DFT results

formula, space group, case, theory, remark, result
gas-phase addition pathway from WO2Cl2 + CH4 to W(CH3O)(OH)Cl2, -, -, PBE0-D3(BJ)//ωB97X-D3(BJ), not checked against measurements; strong spin-orbit coupling is left out, ΔrH(298 K) 190.9 kJ/mol
the reaction CC(O)CHCO* → OCCHCO* + C* on Co(0001), -, -, optB88-vdW//rev-vdW-DF2, the same calculation in rev-vdW-DF2 missed its lab check, "forward barrier Ea,fwd, referenced to the adsorbed reactant 0.62 eV"
ZrAl3-type Pd3Tl, I4/mmm, r2SCAN structure, LAK + Boltzmann transport with a constant mean free path, not checked against measurements, "transverse orbital magnetoresistance Δρ/ρ at Bλ = 100 T nm (averaged over three axes) 3.5 %; transverse orbital magnetoresistance Δρ/ρ at Bλ = 1000 T nm (averaged over three axes) 99 %; orbital Δρ/ρ (B ∥ I, three-axis average, Bℓ = 100 T nm) 2.1 %; orbital Δρ/ρ (B ∥ I, three-axis average, Bℓ = 1000 T nm) 58 %"
Hf(NEtMe)4 adsorbed on bare AlN(10-10), -, "coverage 0.59 per nm², intact", rev-vdW-DF2//r2SCAN+rVV10, "not checked against measurements; partly dissociated, with a bond stretched by over 18%; at best metastable, as a reacted form is lower in r2SCAN+rVV10", adsorption energy (negative if bound) -4.85 eV
"H-containing amorphous SiBCN (8 at.% H, simulated as Si28B24N54C8H10)", -, "reaction Si-N + HF → Si-F + H-N of one molecule with one Si-N bond, at one 1.8 Å bond picked for a low transition state, with the attacked Si bonded to 3 N and 1 C, and the leaving N to 3 Si at angles of 100° and 107° to the bond", transition-state theory on r2SCAN+rVV10, not checked against measurements; the glass is a bond-switching model; this glass's gap and easiest reactions may be those of defects; the attacked bond doesn't fully break; no tunnelling or back reaction, "base-10 logarithm of the unimolecular rate constant in s⁻¹ for reaction of the pre-reactive complex at 400 °C 7.8; base-10 logarithm of the per-bond reaction rate in s⁻¹ under equilibrium with the gas phase (p = 1 bar, T = 400 °C) 7.5; base-10 logarithm of the unimolecular rate constant in s⁻¹ for reaction of the pre-reactive complex at 900 °C 9.6; base-10 logarithm of the per-bond reaction rate in s⁻¹ under equilibrium with the gas phase (p = 1 bar, T = 900 °C) 6.8"
surface reaction TaF5_ads + H_ads → TaF4_ads + HF_ads on Al-terminated Al3Ta(110), -, -, rev-vdW-DF2, this method puts whole depositions too far uphill, reaction energy for separately adsorbed reactants and products 1.20 eV
gas-phase dissociative electron attachment e⁻ + IrCp(chd) → Ir(chd)⁻ + Cp, -, "chd: 1,3-cyclohexadiene", PBE0-D3(BJ)//ωB97X-D3(BJ), not checked against measurements, thermodynamic threshold (T = 0 K) 4.77 eV
monoclinic indium gallium zinc oxide, P2/m, "N substituting for O paired with Al substituting for Ga (N_O–Al_Ga), with its cations ordered, in its lowest form at each charge", DFT-r2SCAN, not checked against measurements, relaxation volume in charge state +2 with the Fermi level at the valence band maximum 9.7 Å³; defect relaxation volume in charge state +2 at EF = E_CBM 16.0 Å³
amorphous SiC:H with a hydrogen content of 42 at.% (simulation cell Si40C44H60), -, "reaction Si-H + H2 → Si-H + H2 of one molecule with one Si-H bond, at one 1.48 Å bond picked as typical, with the attacked Si bonded to H at 1.48, C at 1.85, C at 1.87 and C at 1.89 Å, and the leaving H to 1 Si", r2SCAN+rVV10, the glass is a bond-switching model; other bonds change too, ΔE_ZPE at the TS (vs. free gas + empty glass) 0.11 eV
"bare cubic TaN(100), distorted", -, "O atom (bonded to H and C, and to Ta of the surface; donating an H bond to O) of intact adsorbed hexafluoroacetylacetone (enol), coverage 0.65 per nm²", PBEsol ΔSCF on r2SCAN+rVV10 geometries, "not checked against measurements; the thin slab distorts; the surface is metastable, as it has a lower form; the slab is probably too thin, so it may be 0.4 eV off", "core-level O 1s binding-energy shift (relative to O bonded to H and C in gaseous Hhfac, after adding the adsorbate-free surface's work function) -3.20 eV"
wurtzite AlN with 33.3% Gd on the cation sublattice, -, "(0001) film at +3% biaxial strain, one quasi-random Al32Gd16N48 cell, single domain", DFT (LDA), the same calculation in r2SCAN+rVV10 missed its lab check, "d33,f along the film normal 12.34 pm/V"
amorphous oxide with a metal composition of In:Ga:Zn = 5:1:3, -, "Zn atom (bonded to 3 O; to 4 O without the defect; 2.56 Å from the defect) at an O vacancy (charge +2; the missing O was bonded to 3 In and 1 Zn; nearest metals In at 2.3 Å, In at 2.3 Å, Zn at 2.6 Å, In at 2.6 Å and In at 3.7 Å)", LAK on r2SCAN geometries, such values missed their lab check; a learned potential made the glass, ⁶⁷Zn quadrupolar coupling constant C_Q 41.7 MHz
"otherwise H-covered Si(001)-2×1, with its top two layers of Ge", -, "reaction Cl* + H* → HCl(g) (recombinative desorption) at the two atoms of one dimer (Ge-Cl and Ge-H), 2.36 nm² cell", transition-state theory on HSE06-D3(BJ)//r2SCAN+rVV10, r2SCAN+rVV10 missed its lab check on barriers; the products lie above the transition state, base-10 logarithm of the barrier-crossing rate constant in s⁻¹ at 400 °C -0.1; base-10 logarithm of the barrier-crossing rate constant in s⁻¹ at 600 °C 3.0; base-10 logarithm of the barrier-crossing rate constant in s⁻¹ at 800 °C 4.9; base-10 logarithm of the barrier-crossing rate constant in s⁻¹ at 1000 °C 6.2
"O-deficient, Y-doped monoclinic ZrO2 (P21/c), 6.25% of cation sites holding Y and 1.56% of O sites empty for charge neutrality", -, "clamped to the polar phase's (001) plane at -3% biaxial strain, in its own lowest orientation, one quasi-random Zr30Y2O63 cell", DFT-r2SCAN, not checked against measurements, ΔE relative to the polar Pca2_1 film -25.7 meV per formula unit
N on O's site in amorphous In-Ga-Zn oxide (In:Ga:Zn = 5:1:6), -, "at an O site originally bonded to Zn at 2.02 Å, Zn at 2.03 Å, In at 2.17 Å, In at 2.19 Å", HISS, "a learned potential made the glass; not checked against measurements, and a related check on crystals missed; one site in one model", (+/-) transition level below the conduction band 0.76 eV; (+/-) transition level above the valence band 2.25 eV
chlorine-terminated Si(001)-2×1 surface, -, "reaction GeH4(g) + Cl* → GeH3* + HCl(g) (exchange with a surface group; the two bonds swap partners) at a surface Si atom, 2.36 nm² cell", rev-vdW-DF2//r2SCAN+rVV10, not checked against measurements, "energy of adsorption before reaction, with negative values for bound states -0.13 eV; reaction energy from separated reactants to separated products 0.43 eV; energy of the adsorbed products relative to the separated reactants, before desorption 0.60 eV"
"dried a-SiO2 with strained, exposed Si sites and 1.4 free OH/nm²", -, "PCl3 adsorbed, 1.45 nm² cell, gas at 10 Pa", transition-state theory on ωB97M-V//r2SCAN+rVV10, not checked against measurements; one patch of a glass that a learned potential made; the slab has a lower form, "log10 of the equilibrium fractional coverage by the intact molecule at 250 °C, ignoring reactions -6.5"
monoclinic tetrachlorotitanium, P21/c, -, optB88-vdW//rev-vdW-DF2, not checked against measurements; has imaginary modes, harmonic ΔG of formation from Ti(s) + Cl2(g) at 200 °C and 1 bar Cl2 -1.543 eV atom⁻¹; harmonic ΔG of formation from Ti(s) + Cl2(g) at 300 °C and 1 bar Cl2 -1.488 eV atom⁻¹; harmonic ΔG of formation from Ti(s) + Cl2(g) at 400 °C and 1 bar Cl2 -1.435 eV atom⁻¹
elementary step hfac* + N2H4* → H(hfac)* + NH2NH* over Ru(0001), -, "Hhfac: hexafluoroacetylacetone (enol), hfac: hexafluoroacetylacetonate", rev-vdW-DF2, not checked against measurements, reaction energy for separately adsorbed reactants and products -0.27 eV
gaseous Ir(OAc)2, -, name: bis(acetato)iridium, B2GP-PLYP-D3(BJ)//ωB97X-D3(BJ), not checked against measurements; an electronic state is unsure, vertical ionisation energy (VIE) 8.22 eV
"1H-MoS2 monolayer, free-standing, with two side-by-side S vacancies in the upper S plane and one Re atom", -, -, HSE06+rVV10 on r2SCAN+rVV10 geometries, the same calculation in r2SCAN+rVV10 missed its lab check; a lower state that displaces an atom of the sheet isn't counted, lowest-energy-site energy with respect to an adatom on the pristine monolayer -3.47 eV
"*NH3 → *NH2 + *H on CO*-precovered Mo(110), 12.5 CO* nm⁻²", -, 1.12 nm² cell, harmonic transition-state theory on optB88-vdW//rev-vdW-DF2, the same calculation in rev-vdW-DF2 missed its lab check on clean surfaces' barriers, decadic logarithm of the forward rate coefficient in s⁻¹ at 200 °C 1.5; decadic logarithm of the forward rate coefficient in s⁻¹ at 300 °C 3.5; decadic logarithm of the forward rate coefficient in s⁻¹ at 400 °C 4.9
"amorphous Si2N2O (1.7 NH2/nm², 3.4 OH/nm², 3.4 NH/nm²)", -, "reaction O-H* + HfCp(NMe2)3 → O-Hf(NMe2)3* + CpH (HfCp(NMe2)3 = (cyclopentadienyl)tris(dimethylamido)hafnium), 1.18 nm² cell, gas at 10 Pa", transition-state theory on HSE06-D3(BJ)//r2SCAN+rVV10, r2SCAN+rVV10 missed its lab check on sticking probabilities; its edge-sharing tetrahedra may be unusually reactive; one patch of a glass that a learned potential made; the slab has a lower form; with estimated vibrations, "base-10 logarithm of the per-site net rate in s⁻¹ at 150 °C, assuming no competing reactions -2.6; base-10 logarithm of the per-site net rate in s⁻¹ at 250 °C, assuming no competing reactions -2.7; base-10 logarithm of the per-site net rate in s⁻¹ at 350 °C, assuming no competing reactions -2.7; base-10 logarithm of the per-site net rate in s⁻¹ at 450 °C, assuming no competing reactions -2.7"
intermediate in the aqueous cleavage of the B-F bond of [B(OH)2F-F]⁻ by OH⁻, -, "3 further explicit waters, etchant at 1 mol/L, dissociative path; at this point: with the bond broken and nothing in its place", ωB97M-V/SMD//B3LYP-D4, continuum solvation is poor at so high a charge, q_IAO(central B) 0.94 e; charge of the departing F atom in the intrinsic atomic orbital basis -0.73 e
Hf + W system (two neutral atoms in free space), -, "lowest electronic state found, head-on collision, by centre-of-mass energy", scalar-relativistic ωB97M-V, "not checked against measurements; lacks spin-orbit coupling, which matters here", internuclear separation at closest approach for E = 1 eV 1.830 Å; internuclear separation at closest approach for E = 3 eV 1.752 Å; internuclear separation at closest approach for E = 10 eV 1.602 Å; internuclear separation at closest approach for E = 30 eV 1.413 Å; internuclear separation at closest approach for E = 100 eV 1.184 Å
cubic germanium, Fd-3m, "in biaxial tension in (100), equal strains in the plane, free along its normal", DFT-PBEsol, -, average in-plane true stress at 16% biaxial strain 7.98 GPa
amorphous gallium-zinc oxide (5:1 Ga:Zn), -, "Ga atom (neighbours O at 1.82, 1.85, 1.92, 1.98 and 2.20 Å; nearest metal Ga at 2.73 Å; 3.27 Å from the defect) at an O vacancy holding one H (charge 0; as H on metal; the missing O was bonded to 2 Ga and 2 Zn; nearest metals Zn at 1.8 Å, Ga at 1.9 Å, Zn at 2.2 Å, Ga at 2.3 Å and Ga at 3.2 Å)", LAK on r2SCAN geometries, not checked against measurements; a learned potential made the glass; the isotropic part lacks core polarization; this form is never the stable one in HSE06, ⁶⁹Ga isotropic HFC constant -47.8 MHz; ⁶⁹Ga hyperfine tensor principal component with the smallest absolute value -46.3 MHz; ⁶⁹Ga hyperfine tensor eigenvalue of second-largest magnitude -47.1 MHz; gallium-69 principal hyperfine parameter A of largest magnitude -50.2 MHz
normal Si-Si bond near the interface between nitrided SiO2 and Si(001), -, "1.2 Å into the Si from interface 1, total charge 0, reaction: Si-Si + H2S → Si-SH + H-Si", r2SCAN+rVV10 + transition-state theory with a kT/h prefactor, one path at one site in one model; not checked against measurements, log10(kf/s⁻¹) with zero-point energy correction at 125 °C -8.6; log10(kf/s⁻¹) with zero-point energy correction at 400 °C 0.4; log10(k_rev/s⁻¹) with zero-point energy correction at 125 °C 1.8; log10(k_rev/s⁻¹) with zero-point energy correction at 400 °C 6.6
ethylenediamine-assisted Si–O hydrolysis step in the aqueous etching of SiO2 (modeled by the Si(OSiH3)2F-OSiH3 cluster), -, "3 further explicit waters, etchant at 1 mol/L, associative path", ωB97M-V/SMD//B3LYP-D4, this method missed its lab check, "electronic energy of the entrance-channel complex relative to the separated-reactant asymptote -32.8 kJ/mol; electronic energy of the first transition structure (Si–O formation accompanied by H transfer) measured from the reactants at infinite separation -24.5 kJ/mol; Eel(INT1, adduct) − Eel(separated reactants) -92.4 kJ/mol; electronic energy of TS2 (H transfer) relative to the separated reactants -62.9 kJ/mol; electronic energy of the addition intermediate Int2 relative to the separated-reactant asymptote -64.1 kJ/mol; electronic energy ΔE of the third TS (rupture of the Si–O bond) measured from the isolated reactants -48.1 kJ/mol"
Sn substituting for Ni at the Σ3 (112)[1-10] symmetric tilt grain boundary in CsCl-type NiAl, -, one solute atom per 0.80 nm², DFT-PBEsol, not checked against measurements, "segregation energy at the most stable site, relative to a substitutional site in bulk NiAl (negative = favorable segregation) -0.73 eV"
"surface reaction Mo(PF3)6_ads → Mo(PF3)5_ads + PF3_ads on tetragonal MoSi2(112), Si termination", -, -, harmonic transition-state theory on optB88-vdW//rev-vdW-DF2, the same calculation in rev-vdW-DF2 missed its lab check on barriers, "decadic logarithm of the forward rate coefficient in s⁻¹ at 200 °C 0.0; decadic logarithm of the forward rate coefficient in s⁻¹ at 300 °C 2.2; decadic logarithm of the forward rate coefficient in s⁻¹ at 400 °C 3.9; log10 of the reverse rate constant in s⁻¹ at 300 °C, per site at unit coverages 0.6; common logarithm of the reaction probability per molecule striking the surface from the gas at 300 °C -10.1"
amorphous oxide with a metal composition of In:Ga:Zn = 10:1:1, -, "O atom (bonded to 3 In and 1 Zn; 3.79 Å from the defect) at an O vacancy holding two H (charge +2; as one H on metal and a hydroxyl; the missing O was bonded to 4 In; nearest metals In at 2.1 Å, In at 2.2 Å, In at 2.3 Å, In at 2.3 Å and In at 3.4 Å)", DFT-r2SCAN, "not checked against measurements; a learned potential made the glass; without the cell's charged background, about 0.2 eV higher per unit of positive charge; with the core hole its sign may differ", "initial-state chemical shift of the O 1s binding energy from its mean in the defect-free film -0.24 eV; initial-state contribution to the O 1s binding energy shift, referenced to the same atom with no defect present -0.02 eV"